DFT results

formula	symmetry	theory	result
trigonal V2Ta3Rb3O14	P31m	r²SCAN	net magnetization 0.00 μB per atom
cubic InPdMg	F-43m	r²SCAN	formation enthalpy -0.49 eV per atom
orthorhombic Zn2SrGe2O7	Cmcm	r²SCAN	volume 14.4 Å^3/atom
tetragonal Ag2PdMg	P4/mmm	GGA-PBEsol	ρ_calc 8.97 g/cc; density of states at the Fermi energy 0.22 per eV per atom
orthorhombic potassium isocyanate (KOCN)	Pnma	r²SCAN	formation enthalpy -1.08 eV per atom
monoclinic Hg5As2I4	P2_1	r2SCAN+rVV10	net magnetization 0.00 μB per atom
cubic KSn4P3O12	F-43c	r²SCAN	electronic contribution to the dielectric constant 3.50
hexagonal strontium digallide (SrGa2)	P6/mmm	r²SCAN	formation enthalpy -0.60 eV per atom
Zr3Po3Cl14	P1	HSE06+D3	calculated minimum vertical gap between the valence and conduction bands 1.76 eV; ρ_calc 3.87 g/cc; energy relative to competing phases 57 meV atom⁻¹
orthorhombic Re2WMg2O12	Pbcn	r²SCAN	volume 17.1 Å^3/atom
triclinic CaSr3Si2S8	P1	r²SCAN	calculated minimum vertical gap between the valence and conduction bands 3.70 eV
LaMgNiIn3	Cmcm	r²SCAN	net magnetization 0.00 μB per atom